Computed values

r2SCAN+U predicts that Bi2ZnCrO6 (Cm) has a bulk modulus of 93 GPa.
r²SCAN gives NiAs-type chromium(II) selenide (P63/mmc) a reflectance (450 nm) of 17 %, a reflectance (550 nm) of 17 %, a reflectance (633 nm) of 31 % and a reflectance (650 nm) of 36 %.